Calculations on orthorhombic PuPO (#63) with r2SCAN meta-GGA yield a Pu local moment of 4.15 μB, a P local moment of -0.04 μB and an O local moment of -0.05 μB. With r2SCAN meta-GGA, we obtain for rhombohedral Co9Zr2Sc (#166) a Sc local moment of -0.34 μB and a Zr local moment of -0.41 μB. With r2SCAN+rVV10, we obtain for cubic Mn5CuTe8 (#216) a Cu local moment of -0.11 μB. With r2SCAN meta-GGA, we obtain for hexagonal Al3Ni2MnTi3 (#189) a Ti local moment of 0.15 μB, a Mn local moment of -0.28 μB and a Ni local moment of 0.13 μB. With r2SCAN+U, we obtain for monoclinic Ce2LiCl6 (#14) a Ce local moment of 1.43 μB. Calculations on monoclinic AlGd2Ge2 (#15) with r2SCAN meta-GGA yield a Gd local moment of 7.21 μB, an Al local moment of -0.04 μB and a Ge local moment of -0.06 μB. With r2SCAN meta-GGA, we obtain for tetragonal Pd9Ni2Fe (#123) a Fe local moment of 3.55 μB and a Ni local moment of 1.03 μB. Calculations on Y6NiSn2 (P-62m) with r2SCAN meta-GGA yield a Ni local moment of 0.15 μB and a Sn local moment of -0.06 μB. Calculations on cubic Rh4Cu3CaO12 (#204) with r2SCAN meta-GGA yield a Cu local moment of -0.07 μB, a Rh local moment of 0.16 μB and an O local moment of 0.03 μB. Calculations on orthorhombic MoRb2F7 (#31) with r2SCAN+U yield a Mo local moment of 0.57 μB. With r2SCAN meta-GGA, we obtain for orthorhombic Zr2EuLaO7 (#74) a Eu local moment of 5.99 μB. With r2SCAN meta-GGA, we obtain for rhombohedral Fe9Nb2La (#166) a La local moment of -0.28 μB and a Nb local moment of -0.89 μB.